## V$_{3}$SnC$_{2}$ in P6$_{3}$/mmc
r2SCAN results
E$_{f}$: -0.5 eV/atom

## CaSc$_{2}$Au$_{3}$ in P4/mmm
PBEsol results
E$_{f}$: -0.8 eV/atom